Crystal	Case	Theory	Remark	Atoms-in-molecules (AIM) charge of the reacting Cu atom at the transition state [e]	Atoms-in-molecules (AIM) charge of the reacting Hf atom at the transition state [e]	Atoms-in-molecules (AIM) charge of the reacting N atom at the transition state [e]
Cu(100) (clean surface)	reaction HfCp(NMe2)3 → Hf(C5H5)(NMe2)2* + NMe2* (HfCp(NMe2)3 = (cyclopentadienyl)tris(dimethylamido)hafnium), 1.01 nm² supercell	r2SCAN+rVV10	crowded by its periodic images	0.09	2.19	-1.15